Task: estimate the r2SCAN+rVV10 result for the reaction W-O + H2 → W-H + H-O of one molecule with one W-O bond in amorphous WO3 (at one 2.02 Å bond picked as typical, with the attacked W bonded to 5 O, and the leaving O to 2 W at an angle of 170° to the bond, before the molecule comes) (remark: a learned potential made the glass; its cells are open ones, with large voids).
Answer: attacked-W Bader charge 2.90 e and partial charge (Bader) on the leaving O -1.07 e